Calculated properties

At the rVV10 level, AgAuN4Te2 (P-1, #2) (uniaxially strained by +0.75% along [010]) shows a lowest optical phonon at the zone centre (negative if imaginary) of 40.15 cm⁻¹.
At the PET-OMat-S (machine-learned potential) level, HfTiNi6 (P-6m2, #187) shows a lowest optical phonon at the zone centre (negative if imaginary) of 117.8 cm⁻¹.
At the PBEsol level, MgCdZn3Se5 (R3m, #160) shows a lowest optical phonon at the zone centre (negative if imaginary) of 26.53 cm⁻¹.
According to r²SCAN, Ba2LaNbO6 (C2/m, #12) (uniaxially strained by -2% along [100]) has a lowest optical phonon at the zone centre (negative if imaginary) of 65.39 cm⁻¹.
According to PBEsol, Sc3Se2S (Immm, #71) has a lowest optical phonon at the zone centre (negative if imaginary) of 83.45 cm⁻¹.
According to PET-MAD-S 1.6 (machine-learned potential), MgSnZn2Te4 (C2/m, #12) has a lowest optical phonon at the zone centre (negative if imaginary) of 16.58 cm⁻¹.
According to EAM (force field), TaMo8 (I4/mmm, #139) (+1.5% shear, axes [001] and [100]) has a lowest optical phonon at the zone centre (negative if imaginary) of 112.4 cm⁻¹.
According to r²SCAN, SrNi2Si2N (I4/mmm, #139) (+3% axial strain along [100] at fixed cross-section) has a lowest optical phonon at the zone centre (negative if imaginary) of 132.8 cm⁻¹.
According to HISS, CaMnF6 (R-3, #148) has a lowest optical phonon at the zone centre (negative if imaginary) of 53.80 cm⁻¹.
At the rigid-ion Morse (force field) level, Ca2SnO4 (Pbam) (+1.5% biaxial strain in the (001) plane) shows a lowest optical phonon at the zone centre (negative if imaginary) of 90.12 cm⁻¹.
According to PBEsol, BaNiRhP2 (I-4m2, #119) has a lowest optical phonon at the zone centre (negative if imaginary) of 88.87 cm⁻¹.
According to r²SCAN, AuCuGa2O4 (P-6m2, #187) (keeping the AgCuGa2O4 lattice) has a lowest optical phonon at the zone centre (negative if imaginary) of 51.34 cm⁻¹.